DFT results

[HISS] As_Si defect near the polar-face SiO2/4H-SiC interface, 2.5 Å into the amorphous SiO2 from interface 2, the C face, (000-1), of 4H-SiC against SiO2, at a site bonded to 1 C + 3 O (remark: one site in one model; shallow levels aren't counted; its depth differs with its charge): most stable defect charge state at the valence-band edge of 4H-SiC = 1 e, stable charge state for E_F at the 4H-SiC conduction band minimum = -1 e